Calculated properties

LC-ωPBE-D3(BJ)/SMD//B3LYP-D4 gives aqueous-phase oxidation by peroxyacetic acid of the Si-Si bond in silicon modeled as a Si(SiH3)2F-SiH3 cluster (stepwise oxidation mechanism, 3 additional explicit waters, etchant concentration 1 mol/L) (remark: this method missed its lab check) a Gibbs energy barrier at 25 °C (largest rise from the reactants or any minimum reached first) of 97.7 kJ/mol and a log10 of the Eyring rate per bond in s⁻¹ (25 °C, 1 mol/L of etchant) of -4.3.

r2SCAN meta-GGA gives an Au(i) center in α-quartz SiO2 (charge +1, atom: O with 2 Si at 1.68 to 1.69 Å and 1 Au at 2.07 Å, 2.1 Å from the defect) a Bader charge of O (ground state) of -1.50 e and a change in the Bader charge of O (from the perfect crystal) of 0.12 e.

r2SCAN on r2SCAN+rVV10 geometries gives a slab model of the orthorhombic Pca21 HfO2 (111) surface (free-standing, 2 cation layers) (c-axis polarization, per 45 Å² cell: 1 extra OH⁻ on the positive side, 1 extra H⁺ on the negative side) (remark: not checked against measurements; sensitive to the arrangement of H) a vacuum level at the polarization's positive face minus that at its negative face of 0.77 eV.

r2SCAN meta-GGA predicts that Ta at the coincidence interface of Ru(0001) with Ta-terminated WC-type TaN(0001) (substituting on the most compressed Ru site, one solute atom per 1.01 nm², matched at 16:13 surface cells, rotated by 13.9°, TaN strained by 2.2% and 2.2%) (remark: not checked against measurements; an idealized interface, with no sites tried inside the TaN) has a segregation energy from a substitutional site in bulk Ru (negative if bound) of 0.21 eV.

r2SCAN-D4//ωB97X-D3(BJ) predicts that the gas-phase dissociative electron attachment e⁻ + Nb(OMe)3 → Nb(OMe)2⁻ + OCH3 (remark: not checked against measurements) has a thermochemical threshold energy at 0 K of 3.51 eV.

rev-vdW-DF2//r2SCAN+rVV10 predicts that the reaction N-H* + MoO2Cl2 → N-MoO2Cl* + HCl at a full inhibitor layer of dichlorodimethylsilane (bound by SiMe2Cl2 + H* → SiC2H6Cl* + HCl; 2.6 per nm²), less one molecule per cell, on amorphous Si3N4 with surface densities of 4.3 NH2 and 4.3 NH per nm² (surface cell area 1.16 nm²) (remark: not checked against measurements; its edge-sharing tetrahedra may be unusually reactive; one patch of a glass that a learned potential made; the slab has a lower form) has a reaction energy (from the separated reactants to the separated products) of 0.28 eV.

B2GP-PLYP-D3(BJ)//ωB97X-D3(BJ) gives the gas-phase dissociative ionization e⁻ + CF2=CFCH=CH2 → C2F3⁺ + C2H3 + 2 e⁻ (parent molecule: 1,1,2-trifluoro-1,3-butadiene) (remark: this method's mean absolute error is over its lab check's limit; a ground state's spin is unsure) a thermochemical threshold energy at 0 K of 15.28 eV.

CCSD(T)//ωB97X-D3(BJ) predicts that Cl⁺ fragment ion production via e⁻ + GeCl(NH2)3 → Ge(NH2)3 + Cl⁺ + 2e⁻ in the gas phase (remark: not checked against measurements) has a thermochemical threshold energy at 0 K of 17.20 eV.